Computed values

r²SCAN gives La5Ru2Sn in I4/mcm a states at Fermi level with spin-orbit coupling of 1.06 per eV per atom.
r²SCAN predicts that FeNi4Pt3 in C2/m has a states at Fermi level with spin-orbit coupling of 0.73 per eV per atom and a cohesive energy with spin-orbit coupling of 4.90 eV/atom.
r²SCAN predicts that Sr3Pt4In7 in C2/m, No. 12 has a states at Fermi level with spin-orbit coupling of 0.38 per eV per atom.
r²SCAN+rVV10 gives Sn3IrS8 in R-3m, No. 166 a states at Fermi level with spin-orbit coupling of 0.68 per eV per atom.
r²SCAN gives TiIr2Cu in P4/mmm, No. 123 a states at Fermi level with spin-orbit coupling of 0.84 per eV per atom and a cohesive energy with spin-orbit coupling of 5.89 eV/atom.
r²SCAN gives BaIr2Zn5 in Immm, No. 71 a states at Fermi level with spin-orbit coupling of 0.41 per eV per atom.
r²SCAN predicts that Ti4Au2Ga5 in P2/m, No. 10 has a states at Fermi level with spin-orbit coupling of 0.43 per eV per atom.
r²SCAN+rVV10 gives AgTe5 in Cm a states at Fermi level with spin-orbit coupling of 0.37 per eV per atom.
r²SCAN predicts that TaWNi14 in P4/mmm, No. 123 has a states at Fermi level with spin-orbit coupling of 0.79 per eV per atom and a cohesive energy with spin-orbit coupling of 5.01 eV/atom.
r²SCAN predicts that SrAg2Sn2 in I4/mmm, No. 139 has a states at Fermi level with spin-orbit coupling of 0.40 per eV per atom.
r²SCAN+rVV10 predicts that CuAu-type NaBi has a states at Fermi level with spin-orbit coupling of 0.29 per eV per atom.
r²SCAN gives SrPt4B4 in I4/m, No. 87 a states at Fermi level with spin-orbit coupling of 0.22 per eV per atom.